Calculated properties

Ti2Te (P63/mmc)
functional: PBEsol
electronic density of states near the Fermi level (within about 0.2 eV): 0.644 states/eV per atom
Voigt–Reuss–Hill shear modulus: 61.75 GPa
modulus of elasticity (Hill average): 154.6 GPa
elastic stiffness constant C11: 156.6 GPa
elastic stiffness constant C12: 55.78 GPa
elastic stiffness constant C13: 76.98 GPa

Y3AgO (#127)
functional: v2-sregTM
electronic density of states near the Fermi level (within about 0.2 eV): 0.738 states/eV per atom

Sr2RuFeSe6 (#12)
functional: r²SCAN
remark: not the ground state
electronic density of states near the Fermi level (within about 0.2 eV): 0.553 states/eV per atom
spin polarization near the Fermi level: 4.03 %
largest atomic spin magnetic moment: 3.461 Bohr magnetons

Zr2AgNi3In2 (#115), -1.5% uniaxial strain along [001]
functional: PBEsol
electronic density of states near the Fermi level (within about 0.2 eV): 0.665 states/eV per atom
E_strained − E_unstrained: 0.561 meV per atom
uniaxial stress (tension positive): -0.911 GPa

Pb2Hg3SeTe4 (Immm)
functional: PBEsol
electronic density of states near the Fermi level (within about 0.2 eV): 0.373 states/eV per atom

A15 Nb3Al, at 3 GPa
functional: HSE06
electronic density of states near the Fermi level (within about 0.2 eV): 1.216 states/eV per atom

KPdF6 (#166), -3.6% uniaxial strain along [1-100]
functional: r²SCAN
electronic density of states near the Fermi level (within about 0.2 eV): 1.035 states/eV per atom
E_strained − E_unstrained: 3.394 meV per atom
uniaxial stress (tension positive): -2.063 GPa

ordered Ba0.5Sr0.5Sn2 (#10)
functional: PBEsol
electronic density of states near the Fermi level (within about 0.2 eV): 0.111 states/eV per atom

TaMoN2 (#51)
functional: HSEsol+SOC
electronic density of states near the Fermi level (within about 0.2 eV): 0.331 states/eV per atom

Sc2HfNiCu2Al3 (#38), +3.6% biaxial strain in the (001) plane
functional: SCAN
electronic density of states near the Fermi level (within about 0.2 eV): 0.641 states/eV per atom

Co6PtNi (#25)
functional: SCAN
electronic density of states near the Fermi level (within about 0.2 eV): 0.773 states/eV per atom
spin polarization near the Fermi level: -60.64 %
largest atomic spin magnetic moment: 1.914 Bohr magnetons

TiMnFe4 (#216)
functional: MS0
remark: doubtful
electronic density of states near the Fermi level (within about 0.2 eV): 0.531 states/eV per atom
spin polarization near the Fermi level: 10.24 %
largest atomic spin magnetic moment: 3.614 Bohr magnetons

Ba2IrO4 (#139), -2% biaxial strain in the (001) plane
functional: r²SCAN
electronic density of states near the Fermi level (within about 0.2 eV): 0.480 states/eV per atom
E_strained − E_unstrained: 13.71 meV per atom
mean in-plane stress σ∥ (positive = tensile): -7.208 GPa

Cu3Au-type TiIr3
functional: TPSS
electronic density of states near the Fermi level (within about 0.2 eV): 0.687 states/eV per atom
mean Fermi velocity ⟨vF⟩: 4.726 10⁵ m/s

Ni3C (#182)
functional: PBEsol
electronic density of states near the Fermi level (within about 0.2 eV): 0.644 states/eV per atom
energy per atom referenced to the R-3c structure: 1.71 meV per atom

D022 NbAl3, -1% biaxial strain in the (110) plane
functional: HISS
electronic density of states near the Fermi level (within about 0.2 eV): 0.111 states/eV per atom
E_strained − E_unstrained: 3.696 meV per atom
mean in-plane stress σ∥ (positive = tensile): -3.889 GPa